1. LiSiON (space group Pca2$_1$, No. 29), (010) surface: r2SCAN IP 5.9 eV
2. Zr$_3$N$_2$ (space group R-3c, No. 167): r2SCAN formation energy from the elements -1.6 eV atom⁻¹
3. Li2SrCr2Se5 (space group P-1): r2SCAN calculated density 4.63 g/cm³, energy above the convex hull of competing phases 32 meV per atom, atomization energy per atom 3.79 eV atom⁻¹
4. Sc$_2$SnSe$_5$ (space group P-1, No. 2): r2SCAN+rVV10 calculated band gap 0.4 eV
5. FeNiIr$_2$ (space group I-4m2, No. 119), double counting: fixed, bands: pbesol, kelvin: 600: PBEsol+DMFT at 600 K with a fixed double counting, paramagnetic DMFT spectral gap in the paramagnetic state 0.0 eV, m*/m$_{DFT}$ from DMFT 2.68, linear specific-heat coefficient γ (DMFT, per f.u.) 42.0 mJ/(mol K²), maximum single-axis long-lived local moment of the paramagnetic phase from DMFT 1.79 μB, largest DMFT instantaneous on-site magnetic moment (z component) 2.38 μB
6. Mo4Ir5Ge (space group Pmc21): r2SCAN net magnetic moment μ 0.0 μ_B/atom
7. Y$_2$NbS$_5$ (space group P1, No. 1): r2SCAN+rVV10 calculated density 4.52 g/cm³, energy above the convex hull of competing phases 47 meV per atom, atomization energy per atom 5.78 eV atom⁻¹, Fermi-level density of states 0.06 per eV per atom
8. MnCoGa$_4$ (space group P4/mmm, No. 123), double counting: fixed, bands: pbesol, kelvin: 600: PBEsol+DMFT at 600 K with a fixed double counting magnetic-ion PDOS normalized to the total DOS at the poorer DMFT gap edge (0 when the gap is absent or determined by a wide band) 0.00 %
9. Cr$_6$PdGa$_4$ (space group P4/mmm, No. 123): r2SCAN atomic volume 14 Å³ per atom
10. ScSiH (space group Cmcm, No. 63): r2SCAN calculated density 3.29 g/cm³, atomization energy per atom 4.32 eV atom⁻¹, Fermi-level density of states 0.171 per eV per atom
11. LiCo$_2$Ge (space group Fm-3m, No. 225): r2SCAN net magnetic moment μ 0.0 μ_B/atom
12. Gd$_3$Ni$_2$Pb (space group Cmcm, No. 63): r2SCAN atomic volume 24 Å³ per atom
13. K$_2$MgNbTe$_4$ (space group I-42m, No. 121): r2SCAN net magnetic moment μ 0.1 μ_B/atom
14. CoGa$_6$O (space group R-3m, No. 166): r2SCAN formation energy from the elements -0.3 eV atom⁻¹
15. RhZrTe$_4$ (space group P2$_1$/m, No. 11): r2SCAN+rVV10 atomic volume 28 Å³ per atom
16. Co$_6$Rh$_4$Pd$_9$Sn (space group P4/mmm, No. 123): r2SCAN elastic shear modulus 69 GPa, modulus of elasticity 185 GPa